When the gas-phase dissociation V(OMe)2⁺ → V(OMe)⁺ + OCH3 is calculated with ωB97M-V//ωB97X-D3(BJ) (remark: not checked against measurements), the dissociation energy at 0 K is 4.04 eV.
We ran r²SCAN with spin–orbit coupling on V₂IrB₂ (Pnnm, #58) (r2SCAN-relaxed structure, c < a < b) and found that its ballistic conductance per area (across the (001) plane) is 0.633 ×10¹⁵ S/m², its ballistic conductance per area (across the (100) plane) is 0.375 ×10¹⁵ S/m², its ballistic conductance per area (across the (010) plane) is 0.438 ×10¹⁵ S/m², its ballistic conductance per area (across the (110) plane) is 0.392 ×10¹⁵ S/m², its ballistic conductance per area (across the (101) plane) is 0.600 ×10¹⁵ S/m² and its ballistic conductance per area (across the (011) plane) is 0.621 ×10¹⁵ S/m².
We ran scalar-relativistic r²SCAN on an isolated pair of neutral Ca and In atoms (lowest electronic state found, the interaction energy over the bare nuclei's repulsion) (remark: not checked against measurements) and found that its screening function (2 Å apart) is 0.000535, its screening function (2.2 Å apart) is 0.000227, its screening function (2.4 Å apart) is 4.03e-05, its screening function (2.6 Å apart) is -6.22e-05 and its screening function (2.8 Å apart) is -0.000108.
We ran r²SCAN ΔSCF on an O atom (neighbours Ga at 1.95 Å (which has 4 O), Ga at 1.95 Å (3 O), Ga at 1.96 Å (5 O); 2.04 Å from the defect) at an O vacancy holding one H (charge -1; as H on metal; the missing O was bonded to 3 Ga; nearest metals Ga at 1.7 Å, Ga at 1.8 Å, Ga at 2.5 Å, Ga at 3.0 Å and Ga at 3.7 Å) in amorphous Ga2O3 (remark: not checked against measurements; a learned potential made the glass; metals trap two of the electrons, and in HSE06 such forms are almost never as stable as charge +1; without the cell's charged background, about 0.2 eV higher per unit of positive charge) and found that its core-level O 1s binding-energy shift (relative to its element's mean in the defect-free film) is -0.37 eV.